compound & space group & case & theory & remark & result \\
\hline
monoclinic HfO$_{2}$ & P2$_{1}$/c & nearest-neighbor Nb$_{Hf}$–La$_{Hf}$ pair, charge -1, spin 1/2, about C1 symmetry, nucleus: O with 1 Nb at 2.04 Å and 2 Hf at 2.07 to 2.12 Å, 2.04 Å from the atom with the most spin & r2SCAN on HSE06 geometries & in a test radical the isotropic part was over 25% off the all-electron value & a$_{iso}$(¹⁷O) -0.63 MHz; ¹⁷O anisotropic HFCC A$_{aniso}$ (A∥ = A$_{iso}$ + 2A_aniso) -3.68 MHz \\
rutile TiO2 & P42/mnm & Pt on Ti's site, charge -1, spin 1/2, about D2h symmetry, nucleus: O with 2 Ti at 1.87 to 1.88 Å and 1 Pt at 2.08 Å, 2.08 Å from the atom with the most spin, mean of 2 alike & DD-PBE0 on HSE06 geometries & - & a$_{iso}$(¹⁷O) -78.7 MHz; ¹⁷O anisotropic HFCC A$_{aniso}$ (A∥ = A$_{iso}$ + 2A_aniso) -2.54 MHz; quadrupolar coupling constant χ of oxygen-17 -4.96 MHz; spin-up minus spin-down electron count in the atom's Voronoi cell 0.040 electrons \\